Simulation summary

formula	case	method	remark	polar displacement at the film center normalized to the bulk value (along the bulk polar direction) [%]	size of the in-plane polar shift between the cation and anion sublattices in the middle of the film [Å]	u_cation − u_anion at the slab center, projected on the normal pointing to the positive face [Å]
free-standing (111) slab of polar orthorhombic (Pca21) Hf0.5Zr0.5O2 with 4 cation layers	spontaneous polarization along c, Hf/Zr/Hf/Zr plane sequence, 4 H2O/45 Å² adsorbed on each face, 1 H⁺/45 Å² shifted from the + face to the − face	r2SCAN+rVV10	not checked against measurements	109	0.256	0.184
free-standing (101) slab of polar orthorhombic (Pca21) ZrO2 with 6 cation layers	polarization along c, 1 OH⁻ adsorbed on the positive surface and 1 H⁺ on the negative surface per 37 Å² cell	r2SCAN+rVV10	not checked against measurements	115	0.232	0.237